Calculated properties

Compound & Space group & System & Method & Remark & Result \\
\hline
monoclinic ZrO$_2$ & #14 & N interstitial defect, charge -2, spin 1/2, about C1 symmetry, nucleus: Zr with 7 O at 2.10 to 2.44 Å and 1 N at 2.17 Å, 2.17 Å from the atom with the most spin & r2SCAN on HSE06 geometries & this charge is never the stable one & quadrupole interaction constant eQV_zz/h for zirconium-91 26.4 MHz; net unpaired spin inside the atomic Voronoi polyhedron 0.005 electrons \\
HfZrO4 & Pc & vacancy of Hf next to a vacancy of O, polar orthorhombic phase, Hf and Zr in alternate (001) planes, charge -1, spin 1/2, on the O site with 2 Hf and 1 Zr at a mean 2.11 Å, about C1 symmetry, nucleus: Zr with 7 O at 2.04 to 2.29 Å, 2.1 Å from the atom with the most spin & hybrid DFT (HSE06) & this charge is never the stable one & quadrupole interaction constant eQV_zz/h for zirconium-91 -25.5 MHz; asymmetry parameter η 0.43; net unpaired spin inside the atomic Voronoi polyhedron -0.015 electrons; s-projected spin magnetization within the atom's PAW sphere -0.003 electrons; site-projected net spin of p character (PAW sphere) -0.001 electrons; d contribution to the site's PAW-sphere spin magnetisation -0.012 electrons \\